Calculations on a boron atom occupying a silicon lattice site (site 4 of 6) in Si<sub>6</sub>Ge<sub>5</sub>Sn in Pm, #6 (substitution level 1/24) with DFT (r2SCAN) yield a substitution energy E<sub>sub</sub> of 0.85 eV.
Calculations on a neutral magnesium vacancy defect in ordered Mg<sub>0.25</sub>Cd<sub>0.75</sub>O in Cmmm, #65 (32 atoms/cell) with TM (remark: doubtful: the moment doesn't fit the electron count, so bands are partly filled on this k-mesh) yield a net μ<sub>spin</sub> per cell of 0.644 μ_B and a maximum local spin moment of 0.057 μ_B.
With N12, we obtain for Ge substituting for Co in Cr2CoGaO6 in R3 (1 in 4) a net μ<sub>spin</sub> per cell of 25 μ_B and a maximum local spin moment of 2.720 μ_B.
Calculations on the (110) surface of TaMo10 in C2/m (8.3 Å film) with hybrid DFT (HSE06) yield a WF of 4.04 eV.
With DFT (PBEsol), we obtain for Sc substituting for Ta in Ta2W3Mo2 in C2/m (12.5% Sc) a DOS near E<sub>F</sub> (about ±0.4 eV) of 0.505 states/eV per atom.
With revPBE0, we obtain for BaSrAgSb in F-43m, #216 an absorption edge at α = 10 μm⁻¹ of 1.409 eV, a power reflection coefficient at 589 nm of 73.14 %, a RI at 589 nm of 0.834, an imaginary refractive index (589 nm) of 3.009, a RI at 193 nm of 1.285 and an imaginary refractive index (193 nm) of 2.067.
With hybrid DFT (HSE06), we obtain for Y<sub>3</sub>Ir<sub>2</sub>RhZn<sub>3</sub> in P-62m, #189 (remark: doubtful: it includes the strain energy of another functional's geometry) an E<sub>form</sub> of -0.80 eV atom⁻¹.
Calculations on Ca<sub>7</sub>MgC<sub>16</sub> in Fmmm, #69 with DFT (PBEsol) (remark: doubtful: the cell and its end members may not have kept one structure) yield an energy of mixing ΔE<sub>mix</sub> (reference states: MgC<sub>2</sub> and CaC<sub>2</sub>, both in space group P42/mnm) of 5.568 meV/atom.
With hybrid DFT (HSE06), we obtain for a cobalt atom occupying a nickel lattice site (9-fold site) in Hf<sub>2</sub>TiPt<sub>2</sub>Ni<sub>2</sub>As<sub>4</sub> in Pm, #6 (substitution level 1/6) a DOS near E<sub>F</sub> (about ±0.4 eV) of 0.189 states/eV per atom.
Calculations on neutral aluminum on the magnesium site (site 3 of 3) in Mg<sub>5</sub>In<sub>6</sub>Al in Immm, #71 (36-atom supercell, elemental reference states) with hybrid DFT (HSE06) (remark: doubtful: it includes the strain energy of another functional's geometry) yield a formation enthalpy of 0.56 eV.
Calculations on an oxygen atom occupying a sulfur lattice site (site 2 of 2) in ordered Mg<sub>0.5</sub>Zn<sub>0.5</sub>S in Pna2<sub>1</sub>, #33 (substitution level 1/16) with revPBE0 yield a calculated largest energy gap near the Fermi level of 4.370 eV and a calculated electronic gap between occupied and empty levels of 4.370 eV.
With vdW-DF3-opt2, we obtain for Y<sub>3</sub>GeTe<sub>2</sub> in P-3m1, #164 a DOS near E<sub>F</sub> (about ±0.4 eV) of 0.343 states/eV per atom.